Simulation summary

At the r2SCAN level, a neutral vacancy on the magnesium sublattice (V_Mg) in BMgRh3 [Amm2] (calculated in a cell of 30 atoms) shows an electronic density of states near the Fermi level (within about 0.4 eV) of 0.673 states/eV per atom. According to optB88-vdW, Ca2Rh3Zn [R-3m] has an electronic density of states near the Fermi level (within about 0.4 eV) of 0.870 states/eV per atom. At the rVV10 level, a substitutional lanthanum impurity at the niobium site (La_Nb) (site 1 of 3) in NbSe2 [P-6m2] (1 out of 12) shows an electronic density of states near the Fermi level (within about 0.4 eV) of 0.744 states/eV per atom. At the r2SCAN level, a substitutional phosphorus impurity at the arsenic site (P_As) in ordered CoAs0.25Sb0.75 [Pmm2] (1 out of 4) shows an electronic density of states near the Fermi level (within about 0.4 eV) of 0.643 states/eV per atom. At the LDA level, MoTa12W5 [P-1] (dopants on mutually distant sites) shows an electronic density of states near the Fermi level (within about 0.4 eV) of 0.925 states/eV per atom. At the rVV10 level, ordered Mg0.875Zn0.125 [P-6m2] (remark: doubtful) shows an electronic density of states near the Fermi level (within about 0.4 eV) of 0.339 states/eV per atom. At the r2SCAN level, AlFe5 [P4/mmm] (remark: doubtful: it relaxed to a cell whose proportions differ from the given one's by over 8%) shows an electronic density of states near the Fermi level (within about 0.4 eV) of 0.595 states/eV per atom, a DOS spin polarization near EF of -48.12 % and a maximum local spin moment of 2.855 Bohr magnetons. At the r2SCAN level, a substitutional lanthanum impurity at the strontium site (La_Sr) (9-fold site) in Ag2InSr5 [Fmmm] (1 out of 20) shows an electronic density of states near the Fermi level (within about 0.4 eV) of 0.787 states/eV per atom.